DFT results

formula & system & functional & remark & preferred charge state in the p-type limit (Fermi level at the GaN VBM) [e] & q (EF at GaN CBM) [e] \\
\hline
N3≡Si• dangling bond near the Si3N4/GaN(1-100) interface & distance from interface 2 into the amorphous Si3N4: 5.0 Å & HISS & one site in one model; shallow levels aren't counted & 1 & -1 \\
oxygen-vacancy–chlorine complex near the interface of SiO2-capped polar GaN & interface 1 between GaN (Ga face, (0001)) and amorphous SiO2, 0.7 Å into the SiO2 & TASK & one site in one model; shallow levels aren't counted; includes a wider rearrangement of the stack & 1 & -1 \\
an O vacancy near the interface of HfO2 on GaN(0001) & 2.1 Å into the amorphous HfO2 from interface 2, the N face, (000-1), of GaN against HfO2, at a site bonded to 3 Hf & HSE06 & one site in one model; shallow levels aren't counted; a lower structure may be missing & 2 & 0.00 \\